## La2SnS5 in Pbam, no. 55
r2SCAN+rVV10 results
formation energy per atom: -1.83 eV per atom

## CsScAl4CTe2Se4 in I-4m2, no. 119
r2SCAN results
mass density: 4.42 g/cm3
energy relative to competing phases: 74 meV/atom
E_coh: 4.17 eV per atom